Compound & System & Theory & Remark & Most negative segregation energy from an interstitial site in bulk NiSi2 (negative if segregation is favoured) [eV] \\
\hline
interstitial O at the Σ3 (111)[1-10] symmetric tilt grain boundary in fluorite NiSi2 & one solute atom per 0.88 nm² & RPBE & not checked against measurements & -1.69 \\